ωB97X-D3(BJ) gives the product complex of the gas-phase protolysis Nb(CH3O)5 + HI → Nb(CH3O)4I + CH3OH (singlet) a Nb–O separation for the bond that undergoes scission in the reaction of 2.36 Å, a MBO(Nb–O) for the bond broken during the reaction of 0.29, a H–I separation for the bond that undergoes scission in the reaction of 2.66 Å, a MBO(H–I) for the bond broken during the reaction of 0.06, a niobium–iodine distance for the bond that the reaction forms of 2.85 Å and a Nb-I Mayer bond order (bond formed by the reaction) of 0.83.